With r²SCAN+SOC, we obtain for the point defect Hf_Nb in NbVSb4 (Cm) (substituted fraction x = 1/6) a density of states within about 0.4 eV of the Fermi level of 0.342 states/eV per atom.

Calculations on an ultrathin sheet of InSbSe (Cm) (1 layer thick) with PBEsol+D3(BJ) (remark: doubtful) yield an ionization potential of 5.1 eV.

Calculations on a (100)-oriented Rh3In surface (I4/mmm) (5.9-Å-thick slab) with PET-OMat-S (machine-learned potential) yield a surface energy of 1.8 J/m².

Calculations on the point defect Pt_Fe (next to 4 Fe and 4 Ga) in D03 Fe3Ga (substituted fraction x = 1/24) with DFT (r2SCAN) (remark: doubtful: the average over energy may be far from the value at the Fermi level itself, and can even change the other way) yield a density of states within about 0.4 eV of the Fermi level of 0.676 states/eV per atom.

Calculations on Zr substituting for In (site 2 of 2) in In3Te4 (R-3m) (1 in 12) with r²SCAN+rVV10 yield a density of states within about 0.4 eV of the Fermi level of 0.267 states/eV per atom.

With hybrid DFT (HSE06), we obtain for Gd3Ag3SiGe2 (P-6) a computed band gap of 0.0 eV.

Calculations on Sc2BiTe (R3m) with hybrid DFT (HSE06) yield a density of states within about 0.4 eV of the Fermi level of 0.511 states/eV per atom.

With DFT (r2SCAN), we obtain for Pb2CdHgSn4Se8 (P2/m) (remark: doubtful: the cell and its end members may not have kept one structure) an energy of mixing from PbCdSn2Se4 and PbHgSn2Se4 in the Cccm structure of -0.962 meV/atom.

With SevenNet-0 (machine-learned potential), we obtain for the point defect S_As in Ga4PAs2Sb (P-4m2) (substituted fraction x = 1/8) a substitution energy of -0.3 eV.

With rVV10, we obtain for an ultrathin sheet of GeAsSe (C2/m) (5-layer-thick film) an electron affinity of 4.8 eV.

Calculations on the point defect Hg_Cu in AgCu2PS4 (I-42m) (substituted fraction x = 1/8) with r²SCAN+rVV10 yield a substitution energy of 2.2 eV.

Calculations on the neutral point defect Vac_Pd (11-fold site) in TiPd5Si (P4/mmm) (supercell size: 28 atoms, reference: pure elements) with DFT (LDA) (remark: doubtful: it includes the strain energy of another functional's geometry) yield a defect formation energy of 2.5 eV.

Calculations on the point defect Te_Ir in rutile IrO2 (substituted fraction x = 1/16) with DFT (LDA) (remark: doubtful: it includes the strain energy of another functional's geometry) yield a substitution energy of 0.9 eV.

Measurements on bulk AgInS2 (tetragonal chalcopyrite, I-42d) find a band gap of 1.87 eV. Calculations on a (100)-oriented AgInS2 surface (Pmn21) (8.2-Å-thick slab) with DFT (r2SCAN) yield a computed smallest direct gap of 1.552 eV.

Calculations on a (010)-oriented Rb2CuTaSe4 surface (Fddd) (10.4-Å-thick slab) with DFT (r2SCAN) yield a computed band gap of 1.4 eV.

With TASK, we obtain for the point defect Cl_O in Ba2IrO4 (P4/mmm) (substituted fraction x = 1/16) (remark: not the ground state) a net spin moment of the cell of 11 μB and a largest spin moment on one atom of 1.756 μB.

With DFT (r2SCAN), we obtain for a (110)-oriented rocksalt DyS surface (3.9-Å-thick slab) (remark: not the ground state) a density of states within about 0.2 eV of the Fermi level of 2.364 states/eV per atom, a spin polarisation near the Fermi level of -73.09 % and a largest spin moment on one atom of 4.301 μB.

Calculations on a (110)-oriented Ta2MoPd surface (P4/mmm) (9.1-Å-thick slab) with HSEsol yield a work function of 4.6 eV.

With DFT (r2SCAN), we obtain for a (010)-oriented CsRbAuP surface (Ama2) (19.0-Å-thick slab) a mean distance to the nearest neighbour of 2.904 Å, a distance between the film's outermost nuclei of 20.28 Å and a shortest distance between two atoms of 2.349 Å.

Calculations on a (110)-oriented Ca2AgIn surface (Fm-3m) (5.3-Å-thick slab) with hybrid DFT (HSE06) (remark: doubtful: it includes the strain energy of another functional's geometry) yield a surface energy of 0.6 J/m².

Calculations on the point defect N_O (site 2 of 3) in AgInSe2O8 (C2/m) (substituted fraction x = 1/32) with DFT (r2SCAN) yield a net spin moment of the cell of 1 μB and a largest spin moment on one atom of 0.356 μB.

With HSE12s, we obtain for Ba6Cu3Al2Ga19 (C2) (intermediate pair) a density of states within about 0.4 eV of the Fermi level of 0.300 states/eV per atom.

With hybrid DFT (HSE06), we obtain for the neutral point defect H_i in Y6ScGaN8 (R-3m) (supercell size: 48 atoms, reference: pure elements) (remark: doubtful: it includes the strain energy of another functional's geometry) a defect formation energy of 0.5 eV.

With hybrid DFT (HSE06), we obtain for a (110)-oriented Ti4AgAl5 surface (P4/mmm) (8.0-Å-thick slab) a work function of 4.2 eV.